Computed values

| Formula | System | Theory | Remark | Result |
|---|---|---|---|---|
| isolated neutral Ne–Cu diatomic system | pair potential normalized to the Coulomb repulsion of the bare nuclei, lowest electronic state obtained | scalar-relativistic r2SCAN | not checked against measurements | screening function at an interatomic distance of 0.45 Å 0.0832; screening function at an interatomic distance of 0.5 Å 0.0670; screening function at an interatomic distance of 0.6 Å 0.0452; screening function at an interatomic distance of 0.7 Å 0.0317; screening function at an interatomic distance of 0.8 Å 0.0225; screening function at an interatomic distance of 0.9 Å 0.0155 |
| isolated neutral Ar–Mn diatomic system | pair potential normalized to the Coulomb repulsion of the bare nuclei, lowest electronic state obtained | scalar-relativistic r2SCAN | not checked against measurements | screening function at an interatomic distance of 0.5 Å 0.0688; screening function at an interatomic distance of 0.6 Å 0.0483; screening function at an interatomic distance of 0.7 Å 0.0323; screening function at an interatomic distance of 0.8 Å 0.0215; screening function at an interatomic distance of 0.9 Å 0.0151; screening function at an interatomic distance of 1 Å 0.0113 |
| isolated neutral Sc–Ti diatomic system | pair potential normalized to the Coulomb repulsion of the bare nuclei, lowest electronic state obtained | scalar-relativistic r2SCAN | not checked against measurements; r2SCAN's free Ti atom has a configuration that isn't the lowest in CCSD(T) | screening function at an interatomic distance of 0.8 Å 0.0214; screening function at an interatomic distance of 0.9 Å 0.0151; screening function at an interatomic distance of 1 Å 0.0107; screening function at an interatomic distance of 1.1 Å 0.00746; screening function at an interatomic distance of 1.2 Å 0.00511; screening function at an interatomic distance of 1.3 Å 0.00336 |
| an isolated pair of neutral Fe and Hg atoms | lowest electronic state found, the interaction energy over the bare nuclei's repulsion | scalar-relativistic r2SCAN | not checked against measurements | screening function at an interatomic distance of 2.4 Å -6.38e-06; screening function at an interatomic distance of 2.6 Å -2.07e-05 |
| isolated neutral Ne–Y diatomic system | pair potential normalized to the Coulomb repulsion of the bare nuclei, lowest electronic state obtained | scalar-relativistic r2SCAN | not checked against measurements | screening function at an interatomic distance of 1.8 Å 0.000834; screening function at an interatomic distance of 2 Å 0.000431; screening function at an interatomic distance of 2.2 Å 0.000238; screening function at an interatomic distance of 2.4 Å 0.000138; screening function at an interatomic distance of 2.6 Å 8.77e-05; screening function at an interatomic distance of 2.8 Å 5.85e-05 |
| isolated neutral Ga–Ge diatomic system | pair potential normalized to the Coulomb repulsion of the bare nuclei, lowest electronic state obtained | scalar-relativistic r2SCAN | not checked against measurements | screening function at an interatomic distance of 0.6 Å 0.0364; screening function at an interatomic distance of 0.7 Å 0.0248; screening function at an interatomic distance of 0.8 Å 0.0166; screening function at an interatomic distance of 0.9 Å 0.0108; screening function at an interatomic distance of 1 Å 0.00715; screening function at an interatomic distance of 1.1 Å 0.00483 |
| isolated neutral Li–Ag diatomic system | pair potential normalized to the Coulomb repulsion of the bare nuclei, lowest electronic state obtained | scalar-relativistic r2SCAN | not checked against measurements | screening function at an interatomic distance of 0.1 Å 0.467; screening function at an interatomic distance of 0.125 Å 0.402; screening function at an interatomic distance of 0.15 Å 0.350; screening function at an interatomic distance of 0.2 Å 0.276; screening function at an interatomic distance of 0.25 Å 0.223; screening function at an interatomic distance of 0.3 Å 0.180 |
| isolated neutral V–Co diatomic system | pair potential normalized to the Coulomb repulsion of the bare nuclei, lowest electronic state obtained | scalar-relativistic r2SCAN | not checked against measurements | screening function at an interatomic distance of 0.2 Å 0.255; screening function at an interatomic distance of 0.25 Å 0.194; screening function at an interatomic distance of 0.3 Å 0.149; screening function at an interatomic distance of 0.35 Å 0.117; screening function at an interatomic distance of 0.4 Å 0.0946; screening function at an interatomic distance of 0.45 Å 0.0772 |